Simulation summary

r2SCAN+rVV10 predicts that tetragonal MgBe3Te4 (space group P-4m2) has an E_f of -0.56 eV/atom.

r2SCAN+U predicts that Ba4Mn4MoO3(PO4)(P2O7)3 (space group P1) has an E_f of -2.72 eV/atom.

r²SCAN gives orthorhombic CsTa13GaBi4 (space group Pmmm) an E_f of -0.05 eV/atom.

Experiment gives CdTe (F-43m) a formation enthalpy of -92 kJ/mol (298 K). r2SCAN+rVV10 gives hexagonal CdTe (space group P6422) an E_f of -0.45 eV/atom.

r2SCAN+rVV10 predicts that Pd9As8 (space group Fm-3m) has an E_f of -0.25 eV/atom.

r²SCAN predicts that triclinic Mg5PtV12O36 (space group P-1) has an E_f of -2.55 eV/atom.

GGA-PBEsol gives tetragonal La2CoCuGe2N2 (space group P-4m2) an E_f of -0.83 eV/atom.

r²SCAN predicts that LaB6H (space group P4/mmm) has an E_f of -0.36 eV/atom.

r2SCAN+rVV10 gives tetragonal CsBa2Ta3O10 (space group P4/mmm) an E_f of -3.23 eV/atom.

r²SCAN predicts that triclinic HfTa9O25 (space group P-1) has an E_f of -3.06 eV/atom.

r²SCAN gives KZr2O2N (space group P63/mmc) an E_f of -2.33 eV/atom.

r2SCAN+rVV10 gives Pb2Ta2O7 (space group C2) an E_f of -2.52 eV/atom.

r2SCAN+rVV10 gives trigonal Ba2H3(BH4) (space group P3m1) an E_f of -0.58 eV/atom.

r2SCAN+rVV10 gives monoclinic VSbO5 (space group P21/m) an E_f of -1.89 eV/atom.

Measurements on NaAlO2 (Pna21) find a formation enthalpy of -1133 kJ/mol (298 K). r²SCAN predicts that monoclinic NaAlO2 (space group Cm) has an E_f of -2.77 eV/atom.

HSE06+D3 gives rhombohedral PbIn2Te4 (space group R-3m) an E_f of -0.31 eV/atom.

r2SCAN+rVV10 gives monoclinic BiSe2 (space group C2/m) an E_f of -0.35 eV/atom.

r²SCAN predicts that orthorhombic Ni8Si16H (space group Imm2) (spin polarisation off) has an E_f of -0.26 eV/atom.

r2SCAN0 gives rhombohedral Mg15BeO16 (space group R3m) an E_f of -2.95 eV/atom.

r²SCAN predicts that LiCr4N5 (space group R-3m) has an E_f of -0.73 eV/atom.

r²SCAN gives trigonal Ta12Nb3Hg3N7 (space group P-31m) an E_f of -0.77 eV/atom.

HSE gives orthorhombic Ac3AlO6 (space group Cmc21) an E_f of -3.40 eV/atom.

r2SCAN+rVV10 predicts that orthorhombic LiGaO2 (space group Pnma) has an E_f of -2.21 eV/atom.

r2SCAN+rVV10 gives orthorhombic TiSn2 (space group Fddd) an E_f of -0.24 eV/atom.

r²SCAN gives orthorhombic Ba2Ti3VAs4O2 (space group Cmmm) an E_f of -1.75 eV/atom.

r²SCAN gives monoclinic Ba2Ir3O8 (space group C2/m) an E_f of -1.58 eV/atom.

HSE predicts that trigonal HfBe2C2 (space group P-3m1) has an E_f of -0.53 eV/atom.

Measurements on Cu2O (α) find a formation enthalpy of -166.69 kJ/mol (298 K). r²SCAN gives tetragonal Cu2O (space group I41/amd) an E_f of -0.39 eV/atom.

r²SCAN predicts that HfZr2Si2 (space group P4/mbm) has an E_f of -0.91 eV/atom.

As measured, SiC (R3m) has a formation enthalpy of -65.6 kJ/mol (15R, 298 K). r²SCAN predicts that 15R-SiC (space group R3m) has an E_f of -0.30 eV/atom.

r²SCAN predicts that rhombohedral Co2Ga2GeSb (space group R3m) has an E_f of -0.03 eV/atom.

r²SCAN predicts that LiNiCuIn (space group Pmmm) has an E_f of -0.09 eV/atom.